First-principles data

SrAu9Zn2 [I4_1/amd] / r²SCAN / plasma frequency 4.49 eV / rms Fermi velocity 6.79 ×10⁵ m/s / resistivity times mean free path 18.1 ×10⁻¹⁶ Ω m² / lowest plasma frequency 4.28 eV / highest plasma frequency 4.89 eV / resistivity times mean free path along best axis 16.1 ×10⁻¹⁶ Ω m²
Zr2Zn3 [P4/mbm] / r²SCAN / states at the Fermi level 0.28 per eV per atom
PdSCl2 [P-1] / r²SCAN+rVV10 / field gradient Vzz (S) 23.6 ×10²¹ V/m² / field gradient's asymmetry (S) 0.18 / quadrupole coupling size (S) 39.7 MHz / highest NQR line (S) 19.9 MHz
Rb3K2NaBr6 [C2/m] / r²SCAN+rVV10 / electrons per atom (filled shells, Rb 4p) 6.0 / band centre from the valence band top (filled shells, Rb 4p) -8.81 eV / electrons per atom (filled shells, K 3p) 6.0 / band centre from the valence band top (filled shells, K 3p) -11.37 eV / electrons per atom (filled shells, Br 4p) 5.8 / band centre from the valence band top (filled shells, Br 4p) -0.50 eV